Relaxed structures from a DFT study of F on O's site next to interstitial H in GeO2 (P3121)

They can include metastable forms, forms that only their symmetry keeps from distorting, and reference structures, such as a clean host or a free molecule. Many lattices were held, and may come from another functional. Learned potentials proposed many of the starting structures, and made any amorphous part.

A supercell with the defect (1 F, 24 Ge, 1 H and 47 O atoms), relaxed in r2SCAN:
73
Lattice="0 -8.6383 -5.6746 0 8.6383 -5.6746 9.9746 0 5.6746" pbc="T T T"
Ge 2.255 0.015 -9.484
O 1.268 -1.36 -9.043
O 3.197 0.44 -8.075
O 0.648 -3.906 -8.045
Ge 1.361 -2.371 -7.611
Ge 3.823 1.991 -7.561
O 3.002 -2.623 -7.061
O 5.477 1.722 -7.065
O 0.526 1.827 -7.107
O 0.513 -1.583 -6.301
O 5.575 -1.774 -6.213
O 2.987 2.699 -6.188
Ge 1.374 -6.235 -5.664
Ge 3.914 -1.934 -5.727
Ge 6.329 2.346 -5.67
Ge 1.326 2.464 -5.687
H 0.292 6.343 -5.523
O 3.468 -0.286 -5.312
O 5.734 3.911 -5.179
O 0.813 -4.678 -5.101
O 8.198 -0.529 -5.131
O 0.632 3.943 -5.087
O 1.242 1.309 -4.371
O 1.186 -7.343 -4.319
O 3.777 -2.966 -4.309
O 6.177 1.292 -4.282
O 3.722 5.627 -4.281
O 8.335 -3.228 -4.155
Ge 2.393 0.07 -3.98
Ge 4.762 -4.314 -3.796
Ge 7.221 -0.015 -3.78
Ge 4.755 4.307 -3.782
O 1.553 -1.45 -3.739
O 3.681 -5.589 -3.278
O 3.71 3 -3.277
O 6.159 -1.281 -3.221
O 8.689 3.119 -3.244
O 3.242 0.392 -2.48
O 5.744 -3.938 -2.394
O 0.743 -3.737 -2.358
O 8.258 0.436 -2.438
O 5.773 4.662 -2.407
Ge 1.603 -2.233 -2.194
Ge 6.371 -2.39 -1.888
Ge 3.86 1.924 -1.9
Ge 8.83 1.994 -1.907
Ge 6.438 6.2 -1.904
Ge 8.835 -6.794 -1.835
O 3.072 -2.632 -1.365
O 8.022 -2.612 -1.376
O 5.504 1.65 -1.378
O 0.542 1.796 -1.398
F 0.863 -0.949 -1.284
O 8.068 5.956 -1.345
O 5.561 -1.732 -0.476
O 3.032 2.586 -0.505
O 7.987 2.586 -0.494
O 8.006 -6.124 -0.448
Ge 3.907 -1.941 0.021
Ge 8.877 -1.885 -0.033
Ge 6.339 2.319 0.012
Ge 8.787 6.49 0.179
O 3.284 -0.383 0.5
O 8.239 -0.349 0.494
O 5.714 3.875 0.486
O 8.76 -2.92 1.375
O 6.182 1.268 1.408
Ge 9.757 -4.239 1.924
Ge 7.24 -0.033 1.901
Ge 9.567 4.254 1.981
O 6.252 -1.392 2.374
O 8.638 2.859 2.434
O 8.217 0.3 3.32

A supercell with the defect (1 F, 24 Ge, 1 H and 47 O atoms), relaxed in HSE06:
73
Lattice="0 -8.6383 -5.6746 0 8.6383 -5.6746 9.9746 0 5.6746" pbc="T T T"
Ge 2.263 0.009 -9.477
O 1.28 -1.348 -9.017
O 0.653 -3.892 -8.066
O 3.205 0.458 -8.091
Ge 1.355 -2.372 -7.609
Ge 3.82 1.996 -7.566
O 5.456 1.736 -7.051
O 0.502 1.822 -7.088
O 2.983 -2.614 -7.05
O 0.49 -1.616 -6.307
O 5.556 -1.787 -6.232
O 2.964 2.691 -6.214
Ge 1.368 -6.254 -5.661
Ge 3.91 -1.945 -5.733
Ge 6.322 2.341 -5.671
Ge 1.323 2.452 -5.69
H 0.288 6.349 -5.518
O 3.472 -0.309 -5.308
O 5.733 3.888 -5.162
O 0.812 -4.712 -5.087
O 8.192 -0.551 -5.107
O 0.634 3.918 -5.08
O 1.271 1.295 -4.389
O 1.21 -7.357 -4.325
O 3.791 -2.982 -4.333
O 6.191 1.278 -4.301
O 3.733 5.607 -4.296
O 8.357 -3.24 -4.162
Ge 2.409 0.062 -3.986
Ge 4.765 -4.317 -3.801
Ge 7.219 -0.017 -3.776
Ge 4.761 4.306 -3.78
O 1.583 -1.45 -3.735
O 3.698 -5.583 -3.27
O 3.73 3.011 -3.258
O 6.168 -1.27 -3.203
O 8.708 3.116 -3.233
O 3.246 0.41 -2.498
O 8.249 0.454 -2.451
O 5.735 -3.916 -2.413
O 0.734 -3.725 -2.383
O 5.779 4.684 -2.424
Ge 1.59 -2.235 -2.203
Ge 6.355 -2.385 -1.887
Ge 3.855 1.926 -1.901
Ge 8.824 1.993 -1.908
Ge 6.439 6.205 -1.903
Ge 8.829 -6.787 -1.834
O 3.036 -2.624 -1.352
O 7.992 -2.601 -1.366
O 5.482 1.657 -1.362
O 0.514 1.786 -1.369
F 0.829 -0.968 -1.31
O 8.051 5.968 -1.325
O 7.981 -6.128 -0.468
O 5.526 -1.75 -0.491
O 3.007 2.567 -0.524
O 7.965 2.574 -0.514
Ge 3.888 -1.958 0.02
Ge 8.866 -1.903 -0.036
Ge 6.334 2.308 0.01
Ge 8.782 6.486 0.185
O 3.274 -0.415 0.517
O 8.247 -0.379 0.513
O 5.715 3.849 0.503
O 8.767 -2.952 1.349
O 6.204 1.252 1.389
Ge 9.759 -4.251 1.916
Ge 7.25 -0.037 1.9
Ge 9.58 4.252 1.976
O 6.275 -1.385 2.388
O 8.665 2.868 2.447
O 8.213 0.323 3.307

A supercell with the defect (1 F, 24 Ge, 1 H and 47 O atoms), relaxed in PBEsol:
73
Lattice="0 -8.6383 -5.6746 0 8.6383 -5.6746 9.9746 0 5.6746" pbc="T T T"
Ge 2.267 0.014 -9.488
O 1.269 -1.367 -9.065
O 3.202 0.428 -8.064
O 0.651 -3.912 -8.037
Ge 1.36 -2.366 -7.617
Ge 3.823 1.989 -7.559
O 3.006 -2.631 -7.07
O 5.484 1.716 -7.07
O 0.535 1.833 -7.118
O 0.519 -1.567 -6.301
O 5.574 -1.772 -6.194
O 2.995 2.705 -6.177
Ge 1.374 -6.238 -5.664
Ge 3.903 -1.937 -5.723
Ge 6.327 2.35 -5.667
Ge 1.324 2.475 -5.688
H 0.296 6.366 -5.515
O 3.467 -0.276 -5.322
O 5.735 3.926 -5.189
O 0.816 -4.669 -5.113
O 8.178 -0.515 -5.139
O 0.633 3.968 -5.1
O 1.231 1.323 -4.361
O 1.185 -7.341 -4.309
O 3.758 -2.966 -4.296
O 6.162 1.307 -4.264
O 3.71 5.63 -4.273
O 8.318 -3.223 -4.145
Ge 2.393 0.081 -3.982
Ge 4.76 -4.314 -3.795
Ge 7.211 -0.008 -3.773
Ge 4.754 4.309 -3.782
O 1.546 -1.444 -3.745
O 3.674 -5.597 -3.287
O 3.701 2.998 -3.286
O 8.684 3.125 -3.253
O 6.14 -1.277 -3.219
O 3.248 0.386 -2.476
O 5.748 -3.949 -2.387
O 0.763 -3.746 -2.353
O 8.26 0.433 -2.429
O 5.771 4.656 -2.396
Ge 1.63 -2.237 -2.2
Ge 6.374 -2.392 -1.887
Ge 3.864 1.927 -1.9
Ge 8.83 2.001 -1.908
Ge 6.431 6.204 -1.897
Ge 8.833 -6.79 -1.836
O 3.108 -2.649 -1.382
O 8.035 -2.62 -1.389
O 5.514 1.645 -1.385
O 0.547 1.784 -1.404
F 0.903 -0.967 -1.251
O 8.067 5.957 -1.348
O 5.583 -1.736 -0.456
O 3.04 2.59 -0.497
O 7.996 2.597 -0.484
O 8.012 -6.118 -0.438
Ge 3.917 -1.944 0.02
Ge 8.878 -1.885 -0.036
Ge 6.341 2.321 0.015
Ge 8.776 6.498 0.184
O 3.3 -0.373 0.489
O 8.238 -0.34 0.484
O 5.712 3.886 0.477
O 8.762 -2.91 1.386
O 6.178 1.275 1.42
Ge 9.767 -4.234 1.924
Ge 7.242 -0.034 1.902
Ge 9.566 4.262 1.98
O 6.238 -1.391 2.371
O 8.635 2.858 2.423
O 8.221 0.292 3.328

A supercell with the defect (1 F, 24 Ge, 1 H and 47 O atoms), relaxed in RPBE:
73
Lattice="0 -8.6383 -5.6746 0 8.6383 -5.6746 9.9746 0 5.6746" pbc="T T T"
Ge 2.249 0.026 -9.491
O 1.241 -1.369 -9.084
O 3.208 0.402 -8.056
O 0.659 -3.934 -8.019
Ge 1.368 -2.368 -7.62
Ge 3.838 1.977 -7.555
O 3.029 -2.647 -7.081
O 5.516 1.698 -7.078
O 0.567 1.825 -7.134
O 0.537 -1.529 -6.304
O 5.599 -1.742 -6.18
O 3.027 2.72 -6.159
Ge 1.383 -6.21 -5.667
Ge 3.912 -1.925 -5.721
Ge 6.348 2.37 -5.667
Ge 1.339 2.484 -5.685
H 0.302 6.335 -5.501
O 3.461 -0.255 -5.319
O 5.751 3.96 -5.194
O 0.827 -4.624 -5.12
O 8.22 -0.483 -5.148
O 0.659 3.997 -5.101
O 1.149 -7.325 -4.308
O 3.737 -2.958 -4.284
O 1.195 1.325 -4.35
O 6.16 1.321 -4.255
O 3.687 5.648 -4.26
O 8.304 -3.213 -4.142
Ge 2.369 0.078 -3.971
Ge 4.75 -4.317 -3.794
Ge 7.218 -0.009 -3.776
Ge 4.743 4.315 -3.781
O 1.5 -1.449 -3.74
O 3.647 -5.606 -3.293
O 3.673 2.997 -3.295
O 8.656 3.112 -3.27
O 6.127 -1.285 -3.238
O 3.253 0.363 -2.461
O 5.753 -3.975 -2.373
O 8.279 0.4 -2.413
O 5.775 4.635 -2.382
O 0.752 -3.772 -2.327
Ge 1.611 -2.244 -2.182
Ge 6.38 -2.399 -1.889
Ge 3.871 1.922 -1.897
Ge 8.844 1.99 -1.909
Ge 6.436 6.201 -1.896
Ge 8.849 -6.793 -1.839
O 3.106 -2.666 -1.376
O 8.052 -2.639 -1.388
O 5.539 1.629 -1.398
O 0.583 1.799 -1.433
O 8.091 5.947 -1.364
F 0.89 -0.943 -1.235
O 5.595 -1.703 -0.456
O 3.068 2.62 -0.481
O 8.022 2.62 -0.475
O 8.047 -6.084 -0.43
Ge 3.919 -1.923 0.023
Ge 8.887 -1.864 -0.035
Ge 6.351 2.334 0.012
Ge 8.793 6.506 0.18
O 3.306 -0.333 0.479
O 8.246 -0.304 0.479
O 5.718 3.915 0.463
O 8.734 -2.892 1.4
O 6.148 1.289 1.43
Ge 9.749 -4.23 1.927
Ge 7.23 -0.026 1.906
Ge 9.563 4.263 1.98
O 6.205 -1.387 2.366
O 8.612 2.851 2.407
O 8.232 0.271 3.341
